Simulation summary

Compound & System & Theory & Remark & Adsorption energy relative to that on the clean surface (positive = destabilized) [eV] \\
\hline
H adatom on Ru(0001) with 2.5 MeCp per nm² preadsorbed & 1.59 nm² surface supercell & rev-vdW-DF2 & this method missed its lab check on clean surfaces; the clean surface's cell may differ in width & 0.02 \\
Mo((CH3)3CN)2Cl2 adsorbed on Mo(110) precovered with 2.3 (CH3)3CN per nm² & 1.75 nm² surface supercell & optB88-vdW//rev-vdW-DF2 & the same calculation in rev-vdW-DF2 missed its lab check on clean surfaces; it may split as it lands; an adsorbed state may be short-lived & 1.98 \\
O adatom on Rh(211) with 1.7 MeCp per nm² preadsorbed & 1.78 nm² surface supercell & RPBE//rev-vdW-DF2 & the same calculation in rev-vdW-DF2 missed its lab check on clean surfaces; the layer has a lower arrangement that the search missed; the clean surface's cell may differ in width & 0.06 \\
Al(CH3CH(CH2)CH3)3 adsorbed on Al/Sc-terminated Al3Sc(111) precovered with 6.9 Cl per nm² & 2.03 nm² cell & r²SCAN+rVV10//rev-vdW-DF2 & the same calculation in rev-vdW-DF2 missed its lab check on clean surfaces; it binds differently on the clean surface & 0.71 \\
AlH3(N(CH3)3) adsorbed on Al-terminated θ-CuAl2(001) precovered with 3.3 (Cp) per nm² & 1.83 nm² surface supercell & rev-vdW-DF2 & this method missed its lab check on clean surfaces; the surface itself rearranges; an adsorbed state may be short-lived; the search may have missed a lower arrangement of the layer; the clean surface's cell may differ in width & 0.83 \\
SiH$_{2}$I$_{2}$* on Si-terminated TaSi$_{2}$(10$\bar{1}$2) precovered by CH$_{3}$* at 7.9 nm⁻² & 1.53 nm² surface supercell & optB88-vdW//rev-vdW-DF2 & the same calculation in rev-vdW-DF2 missed its lab check on clean surfaces; the surface itself rearranges; an adsorbed state may be short-lived; it may split as it lands; the layer has a lower arrangement that the search missed; it binds differently on the clean surface & 0.60 \\
Ir(CH$_{2}$CHCH$_{2}$)(CO)$_{3}$ adsorbed on CO-precovered Ir(111) with 5.6 CO per nm² & 1.61 nm² surface supercell & optB88-vdW//rev-vdW-DF2 & the same calculation in rev-vdW-DF2 missed its lab check on clean surfaces; a bond is so stretched that an adsorbate may be little more than its pieces; a ligand is bound by another atom than usual; an adsorbed state may be short-lived; it may split as it lands & 0.62 \\
SiH$_{3}$CH$_{3}$ on Co/Si-terminated CoSi(100) with 6.8 preadsorbed CH$_{3}$ per nm² & 1.17 nm² surface supercell & r²SCAN+rVV10//rev-vdW-DF2 & the same calculation in rev-vdW-DF2 missed its lab check on clean surfaces; it may split as it lands; the slab's lower magnetic state isn't used & 0.89 \\
adsorbed SiHI$_{2}$ on a NiSi(111) surface terminated by nickel and silicon and already carrying 1.9 acetylacetonate ligands per square nanometer & 1.54 nm² cell, acac: acetylacetonate & r²SCAN+rVV10//rev-vdW-DF2 & the same calculation in rev-vdW-DF2 missed its lab check on clean surfaces; an adsorbed state may be short-lived; the clean surface's cell may differ in width & 0.31 \\
Si$_{2}$H$_{6}$/acac-covered CoSi$_{2}$(111) (Si-terminated, 3.4 acac/nm²) & 1.49 nm² cell, acac: acetylacetonate & r²SCAN+rVV10//rev-vdW-DF2 & the same calculation in rev-vdW-DF2 missed its lab check on clean surfaces; the layer has a lower arrangement that the search missed; the clean surface's cell may differ in width & 0.07 \\
SiH$_{3}$SiHSiH$_{3}$* on Si-terminated Mo$_{3}$Si(110) precovered by PF$_{3}$* at 3.7 nm⁻² & 1.35 nm² surface supercell & optB88-vdW//rev-vdW-DF2 & the same calculation in rev-vdW-DF2 missed its lab check on clean surfaces; the layer rearranges into a higher form than its reference, and a lower one may exist; an adsorbate has partly split & 0.69 \\
Ti(N(CH3)2)4 adsorbed on Si-terminated C54-TiSi2(111) precovered with 13.2 H per nm² & 1.82 nm² surface supercell & optB88-vdW//rev-vdW-DF2 & the same calculation in rev-vdW-DF2 missed its lab check on clean surfaces; the surface itself rearranges; the layer rearranges into a lower form than its reference; the layer has a lower arrangement that the search missed; the search may have missed a lower arrangement of the layer; may include a further rebuilding of the surface; the clean surface was searched harder than the layer & 0.14 \\